c-BN, Si_{B}-V_{B} pair, charge 0, spin 1, about Cs symmetry, nucleus: B with 4 N at 1.51 to 1.58 Å, 4.1 Å from the atom with the most spin, mean of 2 alike; r2SCAN on HSE06 geometries (remark: the sign means little, as η is near 1); nuclear quadrupole coupling constant of ¹¹B 0.68 MHz